DFT results

Crystal & Space group & Case & Functional & Remark & Result \\
\hline
ordered Mg$_{0.2}$Zn$_{0.8}$S & P3m1 & - & r²SCAN with HSE06 band edges & - & p-type doping limit above the VBM -0.14 eV \\
m-zirconia & - & Sr$_\text{Zr}$-V$_\text{O}$ pair & DFT-HSE06 & - & pair binding energy (positive if bound) for (Sr$_\text{Zr}$-V$_\text{O}$)$^{0}$ formed from Sr$_\text{Zr}^{2-}$ + V$_\text{O}^{2+}$ 1.70 eV; pair binding energy (positive if bound) for (Sr$_\text{Zr}$-V$_\text{O}$)$^{-}$ formed from Sr$_\text{Zr}^{2-}$ + V$_\text{O}^{+}$ 1.06 eV; pair binding energy (positive if bound) for (Sr$_\text{Zr}$-V$_\text{O}$)$^{2-}$ formed from Sr$_\text{Zr}^{2-}$ + V$_\text{O}^{0}$ 0.27 eV \\
HfNbC2 & R-3m & (10-11) surface, ending in Hf over C & DFT-r2SCAN & - & E$_{vac}$ − E$_F$ 3.24 eV \\
rubidium trisulfide (010) surface & Cmc2$_1$ & terminated by S over 2 S & r²SCAN+rVV10 & - & perpendicular relaxation of the outermost sulfur atoms away from the slab's central plane -0.02 angstrom \\
W & Im-3m & dilute Mo solute & DFT-r2SCAN & it replaces W & solution energy E$_{sol}$ (elemental solute reference) 0.00 eV; enthalpy of solution at saturation 0.01 eV; volume change of the host lattice -0.2 Å³ per solute atom; strongest solute–vacancy binding energy among neighboring sites 0.03 eV \\
ordered Hg$_{0.125}$Cd$_{0.875}$Te & F-43m & Te$_\text{Hg}$ & DFT-HSE06 & further charges may be stable & (2+/+) level relative to the valence band maximum 0.24 eV; (2+/+) level's depth below the conduction band minimum 1.04 eV; (+/0) level relative to the valence band maximum 0.36 eV; (+/0) level's depth below the conduction band minimum 0.91 eV \\
sodium thioarsenite & P2$_1$3 & V$_\text{Na}$, at (0.08, 0.08, 0.08), Wyckoff 4a & r²SCAN with HSE06 band edges & further charges may be stable & number of unpaired electrons in the 0 charge state 1; number of unpaired electrons in the -1 charge state 0.00 \\
stannite-type Cu$_2$CdSnTe$_4$ & - & V$_\text{Cd}^{0}$, in the cadmium-rich limit & r²SCAN+rVV10 & - & E$_f$ 1.27 eV \\
Y$_2$ScMgO (110) surface & P4/mmm & terminated by a half-occupied layer of Y over ScMgO & DFT-r2SCAN & - & E$_{vac}$ − E$_F$ 3.08 eV \\
Cs$_2$RbCo(CN)$_6$ (001) surface & P2$_1$/c & terminated by a half-occupied layer of Cs$_2$N$_2$ over C & DFT-r2SCAN & - & perpendicular relaxation of the outermost nitrogen atoms away from the slab's central plane 0.01 angstrom; perpendicular relaxation of the outermost cesium atoms away from the slab's central plane -0.33 angstrom \\
SrCaZnIn & F-43m & (100) surface, ending in half a plane of SrCa over ZnIn & DFT-r2SCAN & - & E$_{vac}$ − E$_F$ 2.72 eV \\
CoB$_2$S$_4$O$_{16}$ (10-1) surface & P2$_1$/c & terminated by O (out of 3 O) over O, S, a half-occupied layer of O, O, S, BO, 2 O (out of 3 O) and Co, from the bulk band edges & r²SCAN+U & - & electron affinity 5.74 eV \\
MnGa2S4 & I-4 & (100) surface, ending in half a plane of S over half a plane of S and MnGa2 & DFT-r2SCAN & - & calculated surface band gap 1.78 eV \\
Ba$_2$(BO$_3$)Br & P-3m1 & V$_\text{Ba}$, Wyckoff position 2d (1/3, 2/3, 0.07) & r²SCAN with HSE06 band edges & further charges may be stable & E$_{ZPL}$ (electron capture, initial charge -1) 3.39 eV; relaxation energy E$_{rel}$ (electron capture, initial charge -1) 1.15 eV; mean phonon energy ħω for electron capture at q = -1 71 meV; lower-bound Huang-Rhys factor for capture of an electron by the defect with charge -1 16.1; classical barrier for electron capture by multiphonon emission at a center of charge -1 1.09 eV; emission peak energy for radiative electron capture in charge state -1 2.24 eV \\
6H-silicon carbide & P6$_3$mc & Co$_\text{Si}$, on the 2b lattice site, (x, y, z) = (1/3, 2/3, 0.17) & DFT-HSE06 & - & (+/0) level relative to the valence band maximum 0.97 eV; (+/0) level's depth below the conduction band minimum 1.95 eV; (0/−) level relative to the valence band maximum 1.41 eV; (0/−) level's depth below the conduction band minimum 1.51 eV; (−/2−) level relative to the valence band maximum 1.94 eV; (−/2−) level's depth below the conduction band minimum 0.97 eV \\
Ag$_2$SnGeS$_4$ & Pmn2$_1$ & V$_\text{S}$, Wyckoff site 4b, x = 0.2, y = 0.19, z = 0.59, growth conditions minimizing the defect formation energy & r²SCAN with HSE06 band edges & further charges may be stable & E$_{form}$ at the VBM (q = +2) 0.33 eV; E$_{form}$ at the VBM (q = +1) 0.98 eV; E$_{form}$ at the VBM (q = 0) 0.97 eV \\
hafnium oxide & Pca2$_1$ & W$_\text{Hf}$ & PBE0 & some electrons of W_Hf(-4) may be the host's own & metastable (4−/5−) level relative to the valence band maximum 6.22 eV \\
NiCr$_2$Se$_4$ (40-1) surface & C2/m & terminated by Se over Cr, Se and Ni, from the bulk band edges & DFT-HSE06 & - & ionization energy 6.05 eV \\
Ta$_2$MoO$_6$ (310) surface & C2/m & terminated by O over O, TaO and Mo & DFT-r2SCAN & - & perpendicular relaxation of the outermost oxygen atoms away from the slab's central plane -0.02 angstrom \\
beta-Ga2O3 & C2/m & Li on Ga's site next to interstitial Li & PBE0 & the host may rearrange around Li_Ga–Li_i(+2) & pair binding energy (positive if bound) for (Li$_\text{Ga}$-Li$_\text{i}$)$^{2+}$ formed from Li$_\text{Ga}^{+}$ + Li$_\text{i}^{+}$ 0.42 eV \\
Fe2Pd3Au & P4/mmm & (100) surface, ending in half a plane of Fe2Au over 3 Pd & DFT-r2SCAN & - & γ$_{surf}$ 1.70 J/m² \\
YScGeO$_5$ (11-2) surface & C2/c & terminated by O over O and O, from the bulk band edges & DFT-r2SCAN & - & ionization energy 6.78 eV \\
Ca$_2$Ge$_{0.875}$Si$_{0.125}$O$_4$ & Pnma & randomly mixed alloy & DFT-HSE06 & - & calculated band gap with SOC 5.47 eV; calculated E$_g$^dir 5.67 eV; calculated band gap bowing parameter 0.46 eV \\
hcp osmium (10-10) surface & - & terminated by Os over Os & DFT-r2SCAN & - & perpendicular relaxation of the outermost osmium atoms away from the slab's central plane -0.12 angstrom \\
Sr$_2$ZnBiP & P2$_1$/m & O$_\text{P}$ & r²SCAN+rVV10 with HSE06 band edges & - & E$_{ZPL}$ (electron capture, initial charge +1) 0.42 eV; relaxation energy E$_{rel}$ (electron capture, initial charge +1) 0.26 eV; mean phonon energy ħω for electron capture at q = +1 9 meV; lower-bound Huang-Rhys factor for capture of an electron by the defect with charge +1 30.0; classical barrier for electron capture by multiphonon emission at a center of charge +1 0.03 eV \\
Ca$_3$Si$_2$P$_4$ (010) surface & P2$_1$/c & terminated by Ca$_2$P over P & DFT-r2SCAN & - & γ$_{surf}$ 0.96 J/m² \\
MgS & R3m & (11-20) surface, ending in MgS over MgS, from the bulk band edges & DFT-r2SCAN & - & electron affinity 2.69 eV \\
Zr$_2$Pt$_2$GaSb & I-42d & V$_\text{Sb}$ & DFT-HSE06 & - & (+/0) level relative to the valence band maximum 0.63 eV; (+/0) level's depth below the conduction band minimum 0.77 eV; (0/−) level relative to the valence band maximum 0.84 eV; (0/−) level's depth below the conduction band minimum 0.56 eV; (−/2−) level relative to the valence band maximum 0.99 eV; (−/2−) level's depth below the conduction band minimum 0.41 eV \\
cubic yttrium oxide & Ia-3 & F$_\text{O}$-Si$_\text{Y}$ pair & DFT-r2SCAN & - & (3+/2+) level relative to the valence band maximum -0.19 eV; (2+/0) level relative to the valence band maximum 3.56 eV; (0/−) level relative to the valence band maximum 4.24 eV; (−/2−) level relative to the valence band maximum 4.55 eV \\
Ca$_2$Fe$_7$O$_{11}$ & C2/m & - & DFT-r2SCAN & - & net magnetization 0.00 Bohr magnetons per atom \\
BiCuW$_2$O$_8$ & P-1 & Bi$_\text{Cu}$ & r²SCAN with HSE06 band edges & further charges may be stable & (2+/+) level relative to the valence band maximum 1.65 eV; (2+/+) level's depth below the conduction band minimum 0.70 eV; (+/0) level relative to the valence band maximum 2.31 eV; (+/0) level's depth below the conduction band minimum 0.04 eV \\
brannerite-type zinc metavanadate & - & Vac$_\text{Zn}^{0}$, in the zinc-rich limit & DFT-r2SCAN & - & Δμ$_{tot}$ 0.0 μ_B \\